Compound	Functional	Calculated E_g(bottom layer) [eV]	Calculated E_g(top layer) [eV]
bilayer with InSe on top of ZrNCl	HSE06 with r2SCAN's spin-orbit shift	2.881	2.388